clean InAs(110) surface, recoil ejection of As from the surface, 1.57 nm² slab at 0 K, outermost As with 3 bonds to substrate In, launched at 6.863 eV along the outward normal, single run by r2SCAN molecular dynamics -> outward z-displacement of As at time 142.08 fs 3.51 Å, outward z-displacement of As at time 178.83 fs 4.02 Å